Relaxed structures from a DFT study of Gd on Al's site in GaAl7N8 (Cm)

They can include metastable forms and reference structures, such as a clean host or a free molecule. Learned potentials proposed many of the starting structures, and made any amorphous part.

A periodic cell (Al27Ga4GdN32), relaxed in r2SCAN with forces of up to 0.20 eV/Å left:
64
Lattice="-5.0094 -6.2314 -5.3961 5.0094 -6.2314 5.3961 -5.0098 -6.2314 5.3975" pbc="T T T"
Al -5.087 -7.809 -2.713
Al -2.474 -9.41 -1.822
N -4.374 -9.327 -1.847
N -4.699 -6.23 -1.799
Gd -2.46 -6.232 -1.803
N -6.914 -12.461 0.028
N -6.953 -9.297 -0.037
Ga -5.008 -9.329 -0.014
N -1.9 -9.33 -0.006
N -1.901 -3.13 -0.006
Ga 0.05 -6.23 0.06
N -1.857 -6.23 0.3
N -4.377 -10.927 0.877
Al -2.504 -10.899 0.872
N 0.614 -10.873 0.927
Al -7.502 -10.846 0.85
N 0.629 -7.843 0.942
N -4.396 -7.749 0.927
N 0.629 -4.617 0.943
N 0.614 -1.588 0.927
Al -2.494 -7.813 0.988
Al -2.494 -4.648 0.988
N -6.797 -14.269 2.548
N -6.797 -10.654 2.549
Al -4.952 -14.078 2.658
N -1.965 -14.037 2.669
N -1.965 -10.886 2.67
Al -0.077 -10.882 2.684
Al -4.952 -10.844 2.657
Al -5.005 -7.772 2.711
Al 0.006 -7.797 2.714
Al 0.005 -4.663 2.713
N -1.885 -7.812 2.762
N -1.885 -4.647 2.762
N -4.458 -12.461 3.549
N 0.636 -9.365 3.549
N -4.402 -15.603 3.609
Al -2.522 -15.568 3.598
Al -2.5 -12.462 3.587
Al -2.521 -9.355 3.597
N -4.402 -9.319 3.609
Al 2.535 -9.281 3.573
N -4.363 -6.23 3.565
Al -2.474 -6.229 3.612
N 0.588 -6.23 3.596
Al 2.492 -6.23 3.597
Al -5.001 -15.574 5.399
N -1.965 -12.461 5.413
Al -0.072 -12.461 5.425
N -1.944 -9.394 5.359
Ga 0.001 -9.361 5.382
Al -5.001 -9.35 5.398
Ga -5.001 -6.23 5.394
Al 0.004 -6.23 5.396
N 3.067 -6.23 5.388
Al -2.493 -7.845 6.246
Al -2.503 -14.017 6.316
Al -2.503 -10.905 6.317
N 0.614 -10.942 6.323
N 0.633 -7.764 6.274
Al 2.506 -7.793 6.268
N -1.888 -13.967 8.1
N -1.888 -10.955 8.1
Al 0.004 -10.919 8.107

A periodic cell (Al27Ga4GdN32, charge +2), relaxed in r2SCAN with forces of up to 0.19 eV/Å left:
64
Lattice="-5.0094 -6.2314 -5.3961 5.0094 -6.2314 5.3961 -5.0098 -6.2314 5.3975" pbc="T T T"
Al -5.069 -7.805 -2.704
Gd -2.373 -6.23 -1.905
Al -2.492 -9.443 -1.796
Al -7.511 -9.343 -1.805
N -4.383 -9.337 -1.843
N -4.624 -6.233 -1.797
N -6.947 -9.294 -0.034
Ga -5 -9.328 -0.01
N -1.899 -9.338 -0.006
N -1.902 -3.126 -0.005
N -6.912 -12.464 0.053
Ga 0.042 -6.232 0.057
N -1.89 -6.234 0.234
Al -7.518 -10.841 0.824
N -4.374 -10.924 0.878
Al -2.486 -10.904 0.882
N 0.614 -10.875 0.932
N -4.399 -7.757 0.931
N 0.624 -7.837 0.934
N 0.623 -4.626 0.935
N 0.614 -1.59 0.932
Al -2.501 -7.819 0.973
Al -2.502 -4.649 0.971
N -6.785 -14.335 2.543
N -6.784 -10.592 2.542
Al -4.904 -14.1 2.658
N -1.961 -14.027 2.68
N -1.96 -10.9 2.681
Al -0.059 -10.892 2.692
Al -4.903 -10.827 2.658
Al -4.997 -7.771 2.712
Al 0.006 -7.791 2.709
N -1.889 -4.659 2.749
Al 0.005 -4.673 2.709
N -1.887 -7.805 2.751
N -4.489 -12.464 3.539
N -4.391 -15.612 3.614
Al -2.502 -12.464 3.597
Al -2.502 -9.352 3.591
N 0.626 -9.358 3.553
N -4.391 -9.315 3.615
Al 2.517 -9.253 3.6
N -4.366 -6.232 3.576
Al -2.471 -6.232 3.615
N 0.586 -6.231 3.6
Al 2.485 -6.232 3.606
Al -4.997 -15.579 5.401
N -1.948 -12.463 5.4
Al -0.038 -12.464 5.42
N -1.939 -9.402 5.362
Ga 0.009 -9.368 5.386
Al -4.999 -9.348 5.401
Ga -5.001 -6.233 5.398
Al 0.013 -6.232 5.396
N 3.065 -6.231 5.39
Al -2.509 -7.855 6.221
Al -2.495 -14.007 6.31
Al -2.497 -10.921 6.31
N 0.609 -10.94 6.327
N 0.635 -7.772 6.275
Al 2.523 -7.79 6.277
N -1.889 -13.963 8.095
N -1.89 -10.965 8.095
Al 0.012 -10.926 8.109

A periodic cell (Al27Ga4GdN32, charge -2), relaxed in r2SCAN with forces of up to 0.34 eV/Å left:
64
Lattice="-5.0094 -6.2314 -5.3961 5.0094 -6.2314 5.3961 -5.0098 -6.2314 5.3975" pbc="T T T"
Al -5.038 -7.82 -2.721
N -4.382 -9.368 -1.883
Al -2.488 -9.418 -1.83
N -4.619 -6.255 -1.797
Gd -2.3 -6.277 -1.732
Ga -5.015 -9.338 -0.053
Ga -0.113 -6.557 -0.115
N -6.933 -12.468 0.035
Al -5.019 -12.478 0.043
N -1.955 -12.474 0.014
Ga 0 -12.457 0.006
N -1.959 -9.352 0.008
N -6.948 -9.3 -0.024
Al -0.005 -3.191 0.001
N -1.92 -3.13 0.021
N -2.064 -6.188 0.455
N -4.382 -10.907 0.833
Al -2.507 -10.912 0.895
Al -7.526 -10.842 0.859
N 0.598 -10.846 0.898
N -4.436 -7.783 0.947
N 0.573 -4.745 0.88
N 0.59 -1.618 0.895
Al -2.537 -7.826 1.019
N 0.707 -7.911 1.093
Al -2.565 -4.604 1.051
N -6.845 -14.316 2.491
Al -4.934 -10.805 2.606
N -6.796 -10.642 2.551
N -1.91 -14.048 2.68
N -1.873 -10.861 2.661
Al -0.003 -10.888 2.686
Al -5.012 -7.776 2.731
Al -0.004 -4.718 2.667
Al -5.001 -14.026 2.843
N -1.889 -7.829 2.796
Al 0.006 -7.824 2.771
N -1.881 -4.637 2.8
N -4.259 -12.332 3.327
N -4.367 -15.65 3.596
Al -2.51 -15.56 3.615
Al -2.434 -12.44 3.558
Al -2.516 -9.382 3.598
N 0.639 -9.382 3.62
N -4.398 -9.313 3.606
Al 2.527 -9.292 3.601
N -4.372 -6.232 3.569
Al -2.479 -6.225 3.611
N 0.573 -6.248 3.636
Al 2.47 -6.244 3.625
Al -5.047 -15.444 5.356
N -1.922 -12.485 5.405
Al -0.021 -12.466 5.429
N -1.985 -9.427 5.358
Ga -0.042 -9.348 5.441
Al -2.526 -7.865 6.229
Al -2.474 -14.021 6.348
Al -2.557 -10.963 6.297
N 0.602 -7.773 6.341
Al 2.478 -7.795 6.309
N 0.551 -10.922 6.357
N -1.876 -13.971 8.146
N -1.925 -10.984 8.105
Al -0.029 -10.92 8.122

A periodic cell (Al27Ga4GdN32, charge -1, atomic moments summing to 0.5 μB), relaxed in r2SCAN with forces of up to 0.34 eV/Å left:
64
Lattice="-5.0094 -6.2314 -5.3961 5.0094 -6.2314 5.3961 -5.0098 -6.2314 5.3975" pbc="T T T"
Al -5.059 -7.816 -2.711
N -4.383 -9.355 -1.858
Al -2.485 -9.426 -1.828
N -4.632 -6.253 -1.794
Gd -2.329 -6.293 -1.752
N -6.931 -12.469 0.031
Al -5.02 -12.479 0.028
Ga -0.001 -12.458 0.003
N -6.95 -9.304 -0.021
Ga -5.01 -9.342 -0.023
N -1.945 -9.349 0.005
Al -0.03 -9.273 -0.027
Ga -0.029 -6.357 -0.005
Al -0.004 -3.158 0.004
N -1.915 -3.13 0.013
N -1.933 -6.198 0.408
Al -7.522 -10.851 0.861
N -4.382 -10.932 0.871
Al -2.508 -10.915 0.886
N 0.595 -10.85 0.909
N -4.411 -7.768 0.939
N 0.603 -4.684 0.917
N 0.589 -1.606 0.908
N 0.66 -7.865 1.008
Al -2.51 -7.818 1.004
Al -2.531 -4.622 1.029
N -6.838 -14.332 2.48
Al -4.955 -10.829 2.642
N -6.805 -10.664 2.556
N -1.941 -14.041 2.685
N -1.921 -10.89 2.667
Al -0.032 -10.899 2.691
Al -5.011 -7.781 2.722
Al 0.001 -7.815 2.742
Al -0.002 -4.696 2.697
Al -5.004 -14.074 2.757
N -1.89 -7.828 2.781
N -1.885 -4.641 2.79
N -4.386 -12.397 3.489
N -4.384 -15.639 3.603
Al -2.517 -15.566 3.615
Al -2.479 -12.456 3.585
Al -2.519 -9.378 3.593
N 0.633 -9.376 3.586
N -4.401 -9.322 3.61
Al 2.527 -9.301 3.592
N -4.371 -6.239 3.569
Al -2.479 -6.232 3.612
N 0.575 -6.247 3.622
Al 2.476 -6.249 3.615
N -1.964 -9.423 5.349
N -1.941 -12.48 5.414
Al -0.044 -12.469 5.422
Ga -0.022 -9.356 5.417
N 3.056 -6.243 5.401
Al -2.525 -7.866 6.217
Al -2.492 -14.024 6.336
Al -2.527 -10.938 6.311
N 0.584 -10.938 6.341
N 0.613 -7.77 6.329
Al 2.49 -7.797 6.296
N -1.887 -13.981 8.126
N -1.909 -10.985 8.106
Al -0.015 -10.929 8.115

A periodic cell (Al27Ga4GdN32, charge +1, atomic moments summing to 0.8 μB), relaxed in r2SCAN with forces of up to 0.18 eV/Å left:
64
Lattice="-5.0094 -6.2314 -5.3961 5.0094 -6.2314 5.3961 -5.0098 -6.2314 5.3975" pbc="T T T"
Al -5.073 -7.801 -2.716
Al -2.486 -9.406 -1.827
N -4.379 -9.324 -1.849
N -4.645 -6.23 -1.798
Gd -2.404 -6.229 -1.722
N -6.911 -12.461 0.026
N -6.958 -9.303 -0.036
Ga -5.013 -9.334 -0.021
N -1.904 -9.323 -0.014
N -1.904 -3.138 -0.014
N -1.822 -6.23 0.425
Al -7.512 -10.858 0.845
N -4.375 -10.926 0.873
Al -2.499 -10.904 0.866
N 0.609 -10.873 0.918
N 0.618 -7.846 0.939
N -4.4 -7.745 0.918
N 0.618 -4.614 0.939
N 0.609 -1.587 0.918
Al -2.517 -7.864 1.018
Al -2.517 -4.596 1.018
N -6.816 -14.23 2.556
Al -4.953 -14.078 2.645
Al -4.952 -10.844 2.645
N -6.815 -10.691 2.554
N -1.958 -14.034 2.665
N -1.958 -10.889 2.665
Al -0.064 -10.891 2.679
Al -5.009 -7.773 2.707
Al 0.011 -7.799 2.72
Al 0.012 -4.662 2.72
N -1.882 -7.809 2.771
N -1.881 -4.651 2.771
N 0.631 -9.368 3.547
N -4.409 -15.598 3.598
Al -2.524 -15.559 3.598
N -4.471 -12.461 3.55
Al -2.497 -12.461 3.573
Al -2.523 -9.364 3.598
N -4.408 -9.325 3.598
Al 2.523 -9.284 3.569
N -4.37 -6.23 3.559
Al -2.479 -6.23 3.621
N 0.591 -6.23 3.588
Al 2.494 -6.23 3.589
Al -5.003 -15.583 5.389
N -1.975 -12.461 5.402
Al -0.082 -12.461 5.414
N -1.949 -9.388 5.361
Ga -0.004 -9.357 5.376
Al -5.004 -9.34 5.389
Ga -5.003 -6.23 5.39
Al 0.01 -6.23 5.389
N 3.067 -6.23 5.378
Ga -4.902 -12.461 5.453
Al -2.503 -7.834 6.242
Al -2.501 -14.021 6.308
Al -2.501 -10.902 6.308
N 0.609 -10.946 6.314
N 0.634 -7.766 6.27
Al 2.51 -7.788 6.263
N -1.894 -13.977 8.089
N -1.894 -10.945 8.09
Al 0.001 -10.918 8.103

A periodic cell (Al27Ga4GdN32), relaxed in r2SCAN with forces of up to 0.16 eV/Å left:
64
Lattice="-5.0094 -6.2314 -5.3961 5.0094 -6.2314 5.3961 -5.0098 -6.2314 5.3975" pbc="T T T"
Al -4.997 -7.773 -2.707
N -4.371 -9.34 -1.876
Al -2.492 -9.345 -1.832
N -4.414 -6.219 -1.795
Al -2.502 -6.245 -1.72
Al -2.477 -3.096 -1.717
N -6.878 -9.1 -0.149
Ga -4.971 -9.297 -0.039
N -1.968 -9.33 -0.03
Al -0.072 -9.323 -0.017
Ga -0.005 -6.234 0.009
Al 0.01 -3.107 0.014
N -1.948 -6.25 0.062
N -1.889 -3.093 0.065
Gd -7.461 -10.921 0.907
N -4.473 -10.941 0.92
Al -2.517 -10.898 0.896
N 0.332 -10.867 0.922
Al -2.517 -7.805 0.91
N 0.621 -7.834 0.911
N -4.391 -7.74 0.933
Al -2.49 -4.668 0.923
N 0.609 -4.641 0.922
N 0.63 -1.571 0.914
N -6.908 -13.998 2.695
Al -5.006 -14.012 2.7
N -1.878 -13.979 2.665
N -1.964 -10.901 2.714
Al -0.077 -10.9 2.729
Al -5.005 -7.793 2.703
N -1.881 -7.842 2.66
Al 0.012 -7.809 2.687
N -1.9 -4.67 2.725
Al 0.001 -4.671 2.699
Al -4.95 -10.908 2.776
N -6.8 -10.907 3.005
Al -2.507 -15.521 3.534
Al -2.475 -6.294 3.535
N -4.421 -15.573 3.598
N -4.361 -12.49 3.583
Al -2.483 -12.467 3.612
N 0.63 -9.357 3.563
N -4.396 -9.321 3.62
Al -2.51 -9.344 3.606
N -4.381 -6.233 3.559
N 0.613 -6.238 3.553
Al 2.497 -6.231 3.562
N -1.791 -6.492 5.241
N -1.888 -12.416 5.404
Al 0.01 -12.449 5.409
N -1.944 -9.398 5.396
Ga -0.001 -9.358 5.405
Al 0.061 -6.296 5.355
Ga 4.941 -6.253 5.374
N 2.994 -6.237 5.366
Al -2.496 -13.95 6.285
Al -2.508 -10.91 6.307
N 0.633 -10.934 6.327
Al -2.484 -7.854 6.28
N 0.633 -7.784 6.331
Al 2.505 -7.778 6.308
N -1.897 -14.031 8.092
N -1.885 -10.908 8.092
Al 0.015 -10.905 8.099

A periodic cell (Al27Ga4GdN32, charge +2), relaxed in r2SCAN with forces of up to 0.13 eV/Å left:
64
Lattice="-5.0094 -6.2314 -5.3961 5.0094 -6.2314 5.3961 -5.0098 -6.2314 5.3975" pbc="T T T"
Al -4.993 -7.776 -2.697
N -4.374 -9.346 -1.866
Al -2.482 -9.36 -1.816
N -4.417 -6.229 -1.785
Al -2.508 -6.254 -1.725
Al -2.484 -3.105 -1.725
N -6.863 -9.042 -0.158
Ga -4.937 -9.29 -0.034
N -1.969 -9.341 -0.013
Al -0.073 -9.315 -0.014
Al -4.996 -6.218 0.016
Ga -0.003 -6.236 0.014
Al 0.012 -3.124 0.016
N -1.954 -6.251 0.061
N -1.888 -3.108 0.058
Gd -7.422 -10.914 0.838
N -4.49 -10.944 0.917
Al -2.518 -10.9 0.907
N 0.354 -10.863 0.927
Al -2.505 -7.808 0.92
N 0.615 -7.833 0.92
N -4.388 -7.741 0.946
Al -2.486 -4.672 0.93
N 0.605 -4.651 0.931
N 0.62 -1.583 0.919
N -6.914 -14.01 2.703
Al -5 -14.023 2.711
N -1.876 -13.978 2.669
N -1.96 -10.908 2.71
Al -0.056 -10.906 2.744
Al -5.007 -7.799 2.717
N -1.88 -7.846 2.678
Al 0.015 -7.815 2.7
N -1.903 -4.675 2.747
Al 0.007 -4.683 2.705
Al -4.955 -10.915 2.777
N -6.824 -10.92 2.952
Al -2.518 -15.519 3.513
Al -2.487 -6.299 3.528
N -4.419 -15.582 3.609
N -4.371 -12.492 3.587
Al -2.481 -12.47 3.616
Al -2.508 -9.354 3.608
N 0.625 -9.362 3.575
N -4.402 -9.336 3.621
N -4.385 -6.241 3.573
N 0.616 -6.246 3.563
Al 2.507 -6.234 3.57
N -1.781 -6.536 5.254
N -1.886 -12.415 5.404
N -1.946 -9.41 5.399
Ga 0.006 -9.368 5.41
Al 0.09 -6.312 5.355
Ga 4.955 -6.261 5.383
N 2.996 -6.234 5.382
Al -2.51 -13.924 6.316
Al -2.512 -10.918 6.325
N 0.628 -10.939 6.338
Al -2.495 -7.883 6.307
N 0.633 -7.795 6.339
Al 2.519 -7.794 6.308
N -1.9 -14.037 8.102
N -1.888 -10.914 8.102
Al 0.012 -10.913 8.108

A periodic cell (Al27Ga4GdN32, charge -2), relaxed in r2SCAN with forces of up to 0.19 eV/Å left:
64
Lattice="-5.0094 -6.2314 -5.3961 5.0094 -6.2314 5.3961 -5.0098 -6.2314 5.3975" pbc="T T T"
Al -5.026 -7.747 -2.687
N -4.405 -9.336 -1.869
Al -2.525 -9.327 -1.812
N -4.416 -6.189 -1.791
Al -2.296 -3.091 -1.789
Al -2.494 -6.215 -1.691
N -6.9 -9.122 -0.1
Ga -4.984 -9.312 -0.01
N -1.997 -9.295 -0.023
Al -0.108 -9.293 -0.012
Ga -0.045 -6.2 -0.015
N -1.984 -6.219 0.087
N -1.877 -3.082 0.055
N 0.567 -7.757 0.848
N -4.407 -10.933 0.91
Al -2.441 -10.897 0.906
N 0.137 -10.902 0.861
Al -2.514 -7.781 0.934
N -4.383 -7.728 0.917
Al -2.527 -4.633 0.931
N 0.58 -1.532 0.945
N 0.558 -4.653 0.95
Gd -7.643 -10.844 1.058
N -6.928 -13.98 2.746
Al -5.021 -14.009 2.71
N -1.901 -13.985 2.687
N -1.993 -10.896 2.749
Al 0.06 -7.908 2.704
Al -4.939 -7.756 2.698
N -1.876 -7.825 2.683
N -1.917 -4.652 2.74
Al -0.028 -4.691 2.716
Al -4.847 -10.91 2.758
Al -0.081 -10.798 2.777
N 1.138 -9.422 2.776
N -6.646 -10.963 3.034
N -4.435 -15.565 3.612
Al -2.525 -15.521 3.575
N -4.334 -12.498 3.588
Al -2.479 -12.466 3.646
N -4.363 -9.294 3.625
Al -2.455 -6.272 3.585
N 0.595 -6.265 3.569
N -4.35 -6.211 3.566
Al 2.483 -6.238 3.59
Al -2.435 -9.326 3.7
Ga -0.157 -9.359 5.254
N -1.835 -6.423 5.317
Ga 4.893 -6.27 5.342
N -1.905 -12.417 5.443
Al -0.002 -12.411 5.423
Al -4.956 -9.326 5.432
Al 0.03 -6.295 5.388
N 2.953 -6.268 5.378
N -2.176 -9.372 5.557
Al -2.542 -13.971 6.348
Al -2.536 -7.795 6.345
Al 2.456 -7.798 6.315
Al -2.562 -10.926 6.373
N 0.605 -10.913 6.357
N 0.591 -7.792 6.354
N -1.784 -13.938 8.105
N -1.909 -10.901 8.147
Al -0.002 -10.89 8.112

A periodic cell (Al27Ga4GdN32, charge -4), relaxed in r2SCAN with forces of up to 0.23 eV/Å left:
64
Lattice="-5.0094 -6.2314 -5.3961 5.0094 -6.2314 5.3961 -5.0098 -6.2314 5.3975" pbc="T T T"
Al -5.026 -7.738 -2.705
N -4.323 -9.26 -1.963
Al -2.49 -9.315 -1.798
N -4.408 -6.199 -1.799
Al -2.291 -3.104 -1.799
Al -2.492 -6.211 -1.709
Ga -5.142 -9.651 -0.166
N -7.123 -8.945 -0.16
Al -5.029 -12.322 -0.033
N -1.935 -9.315 -0.015
Al -0.04 -9.284 -0.015
N -1.902 -3.07 0.049
N -2.031 -6.229 0.081
Ga -0.085 -6.2 0.067
Al 0.032 -3.107 0.069
N 0.25 -10.924 0.799
N -4.439 -7.835 0.853
Al -2.569 -7.827 0.907
N 0.503 -7.748 0.933
Al -2.566 -4.628 0.905
N 0.561 -1.534 0.929
Al -2.35 -10.913 0.958
Gd -7.476 -10.804 0.965
N 0.509 -4.651 1.024
N -4.176 -11.039 1.135
Al -4.934 -7.81 2.646
N -6.906 -13.96 2.746
Al -5.014 -13.958 2.701
N -1.903 -13.951 2.655
Al 0.006 -10.866 2.693
N -1.922 -7.826 2.661
N -1.987 -4.633 2.704
Al -4.796 -10.928 2.838
N -1.863 -10.885 2.812
N 1.143 -9.473 2.801
Al 0.03 -7.961 2.795
Al -0.076 -4.67 2.878
N -6.61 -10.968 3.038
Al -2.578 -15.483 3.532
N -4.365 -6.224 3.484
N -4.479 -15.55 3.556
Al -2.474 -6.272 3.561
N 0.636 -6.308 3.561
Al 2.497 -6.246 3.597
N -4.318 -12.514 3.692
Al -2.459 -12.459 3.68
N -4.341 -9.298 3.675
Al -2.398 -9.311 3.73
Ga -0.169 -9.215 5.254
N -1.904 -6.5 5.301
Al -0.013 -12.465 5.422
N 3.028 -6.26 5.361
N -1.913 -12.376 5.48
N -2.178 -9.388 5.591
N 0.569 -10.891 6.287
Al 2.438 -7.748 6.292
Al -2.611 -13.906 6.374
Al -2.605 -10.918 6.409
Al -2.566 -7.813 6.366
N 0.58 -7.691 6.351
N -1.785 -13.958 8.103
Al -0.014 -10.883 8.06
N -1.906 -10.905 8.153
Ga -0.059 -12.513 10.68

A periodic cell (Al27Ga4GdN32, charge -3, atomic moments summing to 0.5 μB), relaxed in r2SCAN with forces of up to 0.29 eV/Å left:
64
Lattice="-5.0094 -6.2314 -5.3961 5.0094 -6.2314 5.3961 -5.0098 -6.2314 5.3975" pbc="T T T"
Al -5.037 -7.746 -2.68
N -4.398 -9.346 -1.872
Al -2.518 -9.35 -1.802
Al -2.519 -6.23 -1.835
Al -2.297 -3.087 -1.802
N -4.476 -6.199 -1.747
N -6.864 -9.119 -0.115
Ga -4.972 -9.328 0.001
N -2.001 -9.289 -0.02
Al -0.119 -9.29 -0.015
N -2.009 -6.219 0.015
Ga -0.07 -6.203 -0.047
N -1.889 -3.091 0.037
N 0.573 -7.755 0.829
N -4.353 -10.94 0.9
Al -2.363 -10.9 0.92
N 0.037 -10.895 0.893
Al -2.52 -7.768 0.907
N -4.384 -7.727 0.931
N 0.554 -4.668 0.936
Al -2.535 -4.644 0.894
N 0.523 -1.571 0.944
Gd -7.711 -10.85 1.086
Al -4.992 -14.037 2.713
N -1.914 -13.988 2.684
Al -4.825 -10.902 2.737
Al 0.065 -7.896 2.677
Al -4.93 -7.76 2.709
N -1.867 -7.817 2.661
N -1.908 -4.656 2.701
Al -0.022 -4.694 2.704
N -6.854 -14.066 2.798
N -2.017 -10.885 2.786
Al -0.111 -10.791 2.843
N 1.12 -9.419 2.791
N -6.617 -10.922 3.016
N -4.401 -15.592 3.631
Al -2.497 -15.538 3.579
N -4.329 -12.503 3.573
N -4.348 -9.289 3.627
Al -2.435 -6.262 3.576
N 0.612 -6.269 3.55
N -4.34 -6.215 3.588
Al 2.49 -6.248 3.583
Al -2.478 -12.468 3.656
Al -2.425 -9.298 3.737
Ga -0.196 -9.361 5.28
N -1.79 -6.389 5.269
Al -0.018 -12.413 5.447
Al -4.966 -9.343 5.42
Al 0.046 -6.286 5.381
N 2.95 -6.286 5.369
Ga 4.892 -6.287 5.37
N -1.921 -12.4 5.46
N -2.198 -9.296 5.614
Al -2.526 -13.978 6.331
N 0.597 -7.803 6.343
Al 2.459 -7.811 6.308
Al -2.565 -10.892 6.377
N 0.598 -10.919 6.378
Al -2.568 -7.655 6.426
N -1.777 -13.94 8.096
Al 0.007 -10.9 8.128
N -1.9 -10.917 8.153

A periodic cell (Al27Ga4GdN32, charge -1, atomic moments summing to 0.5 μB), relaxed in r2SCAN with forces of up to 0.14 eV/Å left:
64
Lattice="-5.0094 -6.2314 -5.3961 5.0094 -6.2314 5.3961 -5.0098 -6.2314 5.3975" pbc="T T T"
Al -5.016 -7.778 -2.674
N -4.397 -9.335 -1.812
Al -2.515 -9.338 -1.802
N -4.437 -6.218 -1.781
Al -2.531 -6.261 -1.695
Al -2.483 -3.097 -1.714
N -6.947 -9.029 -0.225
N -1.949 -9.333 -0.014
Al -0.047 -9.319 -0.016
Ga -0.014 -6.207 -0.003
Al 0.004 -3.094 0.032
Ga -5.041 -9.291 0.095
N -1.95 -6.254 0.08
N -1.895 -3.079 0.072
N -4.408 -11.024 0.902
Gd -7.349 -10.852 0.933
Al -2.498 -10.91 0.899
N 0.399 -10.846 0.925
Al -2.506 -7.805 0.924
N 0.604 -7.808 0.908
N -4.364 -7.686 0.93
Al -2.493 -4.666 0.92
N 0.597 -4.625 0.947
N 0.625 -1.568 0.944
N -1.894 -13.953 2.645
N -6.923 -13.997 2.71
Al -5.02 -13.989 2.702
N -1.941 -10.887 2.72
Al -0.052 -10.893 2.718
Al -4.998 -10.83 2.736
Al -5.043 -7.849 2.67
N -1.881 -7.833 2.677
Al 0.008 -7.796 2.685
N -1.916 -4.663 2.724
Al -0.012 -4.653 2.73
N -6.842 -10.938 3.078
Al -2.542 -15.501 3.495
Al -2.495 -6.286 3.548
N -4.399 -6.25 3.543
N -4.447 -15.564 3.577
N -4.378 -12.45 3.568
Al -2.497 -12.446 3.61
Al -2.502 -9.337 3.622
N 0.621 -9.344 3.57
N 0.609 -6.232 3.553
Al 2.494 -6.218 3.571
N -4.374 -9.308 3.664
N -1.798 -6.473 5.253
Al 0.058 -6.314 5.346
N -1.907 -12.384 5.412
Al -0.008 -12.435 5.413
N -1.948 -9.379 5.417
Ga -0.008 -9.354 5.411
N 3.036 -6.232 5.358
Ga 4.985 -6.235 5.381
Al -2.515 -13.931 6.277
Al -2.523 -10.888 6.323
N 0.627 -10.925 6.327
Al -2.496 -7.828 6.295
N 0.631 -7.788 6.332
Al 2.507 -7.755 6.296
N -1.94 -14.013 8.097
N -1.9 -10.894 8.103
Al -0.001 -10.908 8.098

A periodic cell (Al27Ga4GdN32, charge +1, atomic moments summing to 0.8 μB), relaxed in r2SCAN with forces of up to 0.21 eV/Å left:
64
Lattice="-5.0094 -6.2314 -5.3961 5.0094 -6.2314 5.3961 -5.0098 -6.2314 5.3975" pbc="T T T"
Al -5 -7.767 -2.704
N -4.381 -9.339 -1.871
Al -2.494 -9.351 -1.82
N -4.423 -6.222 -1.79
Al -2.518 -6.241 -1.741
Al -2.493 -3.106 -1.735
N -6.862 -9.008 -0.17
Ga -4.927 -9.28 -0.034
N -1.971 -9.337 -0.018
Al -0.074 -9.328 -0.009
N -1.955 -6.243 0.047
Ga -0.011 -6.231 0.007
N -1.894 -3.107 0.049
Al 0.002 -3.114 0.012
Gd -7.398 -10.908 0.8
N -4.497 -10.94 0.908
Al -2.524 -10.901 0.902
N 0.399 -10.864 0.917
Al -2.512 -7.798 0.905
N 0.609 -7.832 0.913
N -4.392 -7.73 0.942
Al -2.496 -4.67 0.923
N 0.6 -4.643 0.928
N 0.617 -1.577 0.916
N -6.915 -14.007 2.701
Al -5.013 -14.013 2.705
N -1.88 -13.975 2.668
N -1.954 -10.9 2.703
Al -0.056 -10.901 2.719
Al -5.015 -7.794 2.712
N -1.886 -7.844 2.666
Al 0.007 -7.816 2.693
N -1.908 -4.67 2.747
Al -0.003 -4.675 2.702
Al -4.971 -10.909 2.771
N -6.837 -10.911 2.923
Al -2.537 -15.511 3.498
Al -2.501 -6.301 3.511
N -4.429 -15.576 3.606
N -4.373 -12.484 3.579
Al -2.491 -12.454 3.604
Al -2.518 -9.355 3.601
N 0.621 -9.358 3.568
N -4.407 -9.33 3.615
N -4.389 -6.234 3.569
N 0.607 -6.243 3.557
Al 2.497 -6.229 3.573
N -1.783 -6.555 5.24
N -1.893 -12.406 5.396
Al 0.008 -12.439 5.409
N -1.946 -9.404 5.39
Ga -0.001 -9.367 5.405
Al 0.097 -6.317 5.356
N 2.993 -6.234 5.377
Ga 4.942 -6.248 5.385
Al -2.523 -13.903 6.318
Al -2.52 -10.907 6.317
N 0.629 -10.934 6.337
Al -2.509 -7.89 6.309
N 0.636 -7.796 6.339
Al 2.511 -7.79 6.301
N -1.905 -14.028 8.097
N -1.896 -10.909 8.098
Al 0.002 -10.908 8.103

A periodic cell (Al27Ga4GdN32), relaxed in r2SCAN with forces of up to 0.16 eV/Å left:
64
Lattice="-5.0094 -6.2314 -5.3961 5.0094 -6.2314 5.3961 -5.0098 -6.2314 5.3975" pbc="T T T"
Al -4.996 -7.855 -2.675
N -4.369 -9.394 -1.843
Al -2.483 -9.361 -1.814
Al -2.461 -6.294 -1.764
Al -2.426 -3.054 -1.76
N -4.312 -6.484 -1.651
N -1.96 -12.452 -0.007
N -1.9 -9.357 -0.004
N -6.942 -9.319 -0.026
Ga -5.008 -9.336 -0.022
N -1.936 -6.239 0.038
Ga -0.005 -6.231 0.029
N -1.881 -3.109 0.045
Al 0.005 -3.113 0.034
Al -4.995 -6.293 0.056
Al -7.451 -10.907 0.833
N -4.468 -10.934 0.907
Al -2.587 -10.9 0.879
Al -2.494 -7.809 0.917
N 0.612 -7.838 0.928
Al -2.504 -4.671 0.905
N 0.628 -4.643 0.927
N 0.613 -1.571 0.93
N -4.377 -7.804 0.961
N -6.892 -14.042 2.686
Al -5.015 -14.01 2.69
N -1.889 -14.007 2.708
N -6.983 -10.909 2.705
Al -5.023 -10.907 2.71
N -2.176 -10.899 2.699
Gd 0.058 -10.894 2.702
Al -5.014 -7.792 2.7
N -1.888 -7.81 2.709
Al 0.014 -7.722 2.719
N -1.901 -4.669 2.699
Al -0.003 -4.67 2.694
N -4.407 -15.558 3.532
N -4.371 -6.246 3.506
Al -2.511 -15.572 3.579
N -4.452 -12.476 3.586
Al -2.568 -12.481 3.612
N -4.486 -9.333 3.627
Al -2.594 -9.328 3.607
Al -2.485 -6.237 3.584
N 0.603 -6.18 3.59
Al 2.499 -6.217 3.581
N 0.742 -9.085 3.711
Al -4.995 -15.557 5.314
Ga -5.012 -6.249 5.322
N -1.903 -12.465 5.395
N -1.961 -9.345 5.389
Ga -0.002 -9.295 5.447
N -1.881 -6.259 5.376
Al 0.008 -6.235 5.38
N -4.288 -17.102 6.016
Al -2.501 -14.023 6.301
Al -2.491 -10.909 6.3
N 0.609 -10.938 6.292
Al -2.502 -7.782 6.301
Al 2.513 -7.777 6.312
N 0.629 -7.715 6.346
N -1.88 -13.988 8.083
N -1.877 -10.909 8.088
Al 0.016 -10.908 8.079
